DFT results

Crystal, System, Functional, Remark, Result
parallel bilayer of CdI2-type ZnBr2 on HfSe2 in AbC AbC stacking, "sites lettered from the bottom, anions in capitals, strained to a common lattice", r2SCAN+rVV10, "not checked against measurements; rough, as the fitted sliding curve is poor", frequency of the shearing vibration between rigid layers 13.9 cm⁻¹
an antiparallel bilayer of GaSe-type GaTe in AbbA BaaB stacking, "sites lettered from the bottom, anions in capitals", optB86b-vdW, not checked against measurements, frequency of the shearing vibration between rigid layers 12.0 cm⁻¹; interlayer breathing mode frequency in the rigid-layer approximation 22.0 cm⁻¹
antiparallel bilayer of CdI2-type ZnBr2 on GaSe in AbbA CbA stacking, "sites lettered from the bottom, anions in capitals, strained to a common lattice", r2SCAN+rVV10, "not checked against measurements; rough, as the fitted sliding curve is poor", frequency of the shearing vibration between rigid layers 13.1 cm⁻¹